Calculated properties

spinel zinc gallate by r2SCANh => calculated least direct gap 4.41 eV, density 6.24 g/cm³, energy above competing phases -55 meV/atom [lab value: density 6.08 g/cm³ (spinel, X-ray density)]
copper aluminum germanide (Cu15Al4Ge) [P4/mmm, tetragonal], (112) surface by r²SCAN => surface energy 1.62 J/m²
Y4ZrSi3 [P-31m] by GGA-PBEsol => net magnetic moment 0.00 μB per atom
Hf36RhSn18P17 [P-3m1] by r²SCAN => net magnetic moment 0.00 μB per atom